With HSE06, we obtain for a complex of a Ga substitutional on Ti and a Ga substitutional on Ti (GaTi–GaTi) in rutile titania (space group P4_2/mnm) (charge -1, spin 1/2, about C2 symmetry, nucleus: Ti with 6 O at 1.92 to 2.01 Å, 4.53 Å from the atom with the most spin, mean of 2 alike) (remark: this charge is never the stable one) a principal value of A(⁴⁷Ti) with the smallest magnitude of -0.19 MHz, a principal value of A(⁴⁷Ti) with the second-largest magnitude of -0.21 MHz, a largest-magnitude principal value of the ⁴⁷Ti hyperfine tensor of -0.54 MHz and a core contribution to A_iso(⁴⁷Ti) of -0.01 MHz.

With PBEsol on HSE06 geometries, we obtain for a complex of the Na interstitial and a Pt substitutional (Na(i)–Pt(Si)) in elemental silicon (Si) (charge 0, spin 1/2, about C1 symmetry, nucleus: Si with 3 Si at 2.28 to 2.50 Å, 1 Pt at 2.37 Å and 1 Na at 2.56 Å, 2.37 Å from the atom with the most spin) (remark: the ground state is unsure) a Voronoi spin population of the atom of 0.047 electrons.

With r2SCAN on r2SCAN+rVV10 geometries, we obtain for a surface Pt atom (bonded to 9 Pt, and to 2 Si of the adsorbate; 0.2 Å above the adsorbate-free surface's top heavy atom) beside reacted Si2H6 (split into 2 × SiH (on Pt) and 4 × H (on Pt)) on clean Pt(111) (surface concentration Γ = 0.94 nm⁻²) (remark: other products may be lower) a Pt Bader charge (ground state) of -0.82 e and a Bader charge of Pt with the core hole (hole charge included) of -0.64 e.

Calculations on the reaction O-Co(C5H5)* + N2H4 → O-Co(NHNH2)* + CpH (co-reactant's ligand exchange; following O-H* + CoCp2 → O-Co(C5H5)* + CpH; the grafted Co is bonded to one O and one OH of the surface) on hydroxylated α-cristobalite SiO2(101) with 4.9 single silanols per nm² (1.63 nm² slab cell) with transition-state theory on ωB97M-V//r2SCAN+rVV10 (remark: r2SCAN+rVV10 missed its lab check on barriers; a lower path may exist; a spin crossing wasn't calculated; the reference surface isn't in its lowest form; this method's largest rise lies between other states) yield a log10 of the rate coefficient in s⁻¹ for crossing the barrier out of the adsorbed state at 100 °C of -14.5, a log10 of the rate coefficient in s⁻¹ for crossing the barrier out of the adsorbed state at 200 °C of -8.7, a log10 of the rate coefficient in s⁻¹ for crossing the barrier out of the adsorbed state at 300 °C of -4.9 and a log10 of the rate coefficient in s⁻¹ for crossing the barrier out of the adsorbed state at 400 °C of -2.3.